Simulation summary

| compound | space group | theory | D_calc [g/cm³] | signed distance to the hull of all other phases (positive above) [meV atom⁻¹] | cohesive energy (E_coh) [eV/atom] | N(EF) [per eV per atom] |
|---|---|---|---|---|---|---|
| Bi₂K | Cmcm | r2SCAN+rVV10 | 6.73 | 131 | 2.23 | 0.44 |